With v2-sregTM, we obtain for the (110) surface of cubic HfMnIr2 [Fm-3m] (4.4 Å slab) an electronic density of states near the Fermi level (within about 0.2 eV) of 0.744 states/eV per atom, a near-E_F spin polarization of 22.35 % and a largest on-site spin moment of 3.853 μ_B. Calculations on the neutral oxygen interstitial (O_i) in tetragonal HfRh6Ga [P4/mmm] (32-atom supercell) with r²SCAN yield an electronic density of states near the Fermi level (within about 0.4 eV) of 0.718 states/eV per atom. Calculations on Cr substituting for Mn in MnPt3 [P63/mmc] (25% Cr) with HISS yield an electronic density of states near the Fermi level (within about 0.4 eV) of 0.379 states/eV per atom, a near-E_F spin polarization of -14.97 %, a total spin moment per cell of 21.99 μ_B and a largest on-site spin moment of 4.447 μ_B. With PBEsol, we obtain for neutral boron on the manganese site (B_Mn) in tetragonal Mg2MnIr5B2 [P4/mbm] (40-atom supercell) (remark: not the ground state) an electronic density of states near the Fermi level (within about 0.4 eV) of 0.361 states/eV per atom, a near-E_F spin polarization of 26.29 %, a total spin moment per cell of 8.549 μ_B and a largest on-site spin moment of 3.056 μ_B. Calculations on the (100) surface of YbFe4Ge2 [P42/mnm] (3.5 Å film) with PBEsol yield a largest on-site spin moment of 2.372 μ_B. Calculations on neutral sulfur on the selenium site (S_Se) (site 2 of 2) in orthorhombic W3ReS4Se4 [Pmm2] (24-atom supercell) with r2SCAN+rVV10 yield an electronic density of states near the Fermi level (within about 0.4 eV) of 0.187 states/eV per atom, a near-E_F spin polarization of 11.73 %, a total spin moment per cell of 1.009 μ_B and a largest on-site spin moment of 0.367 μ_B. With HSE06, we obtain for tetragonal cesium strontium chloride a cell length a of 7.909 Å, a c-axis length of 5.763 Å, a ρ of 3.011 g/cc, a mean distance to the closest neighbouring atom of 3.018 Å and a mean nearest-neighbour (NN) distance of cesium for a coordination number of 8 of 3.770 Å. Calculations on the neutral nitrogen interstitial (N_i) in tetragonal LaScGa6 [P4/mmm] (32-atom host supercell, chemical potentials taken from the elemental phases) with PBEsol yield a defect formation enthalpy ΔH_f of 0.2 eV. Calculations on neutral sulfur on the tungsten site (S_W) in trigonal WSnS4 [P-3m1] (48-atom supercell) with r2SCAN+D3(BJ) (remark: doubtful: the moment doesn't fit the electron count, so bands are partly filled on this k-mesh) yield a total spin moment per cell of 1.024 μ_B and a largest on-site spin moment of 0.148 μ_B. With PBEsol, we obtain for V substituting for Nb in Nb3Ru [Pm-3n] (1 in 24) an electronic density of states near the Fermi level (within about 0.4 eV) of 0.778 states/eV per atom. Calculations on a (001) surface slab of Hf2Zn3 (approximately 8 Å thick, with In on the outermost Zn sites) with r²SCAN yield an electronic density of states near the Fermi level (within about 0.2 eV) of 0.579 states/eV per atom. With HSE06, we obtain for neutral antimony on the gallium site (Sb_Ga) in trigonal Pb3Ga3Ge2SbO14 [P321] (46-atom host supercell, chemical potentials taken from the elemental phases) a defect formation enthalpy ΔH_f of 3.1 eV. With HSE06, we obtain for the (110) surface of tetragonal Ta5W4Pt [P4/mmm] (9.1 Å slab) a calculated band-gap energy of 0.0 eV. With r²SCAN, we obtain for a neutral N interstitial in Sr3Ta4O12 [Im-3] (38-atom cell) a maximum host-atom displacement Δr_max of 1.349 Å. Calculations on monoclinic InAl3AsSb3 [Cm] with PBEsol (remark: without LO-TO splitting) yield a highest optical phonon frequency at Γ of 343 cm⁻¹. Calculations on Si substituting for Ge in Rb2CdGe [Cmcm] (1 in 8) with PET-OMAD-S (machine-learned potential) yield a ΔE_sub of 0.5 eV.